Computed values

β-Si3N4, carbon–hydrogen defect pair (C_Si–H_i), charge 0, spin 1/2, about Cs symmetry, nucleus: N with 1 C at 1.47 Å and 2 Si at 1.77 to 1.80 Å, 1.47 Å from the atom with the most spin, mean of 2 alike; r2SCAN on HSE06 geometries (remark: this charge is never the stable one; in a test radical the isotropic part was over 25% off the all-electron value); isotropic hyperfine parameter A_iso of ¹⁴N: 10.9 MHz; axial part b of the ¹⁴N hyperfine interaction (A∥ = a_iso + 2b): 3.11 MHz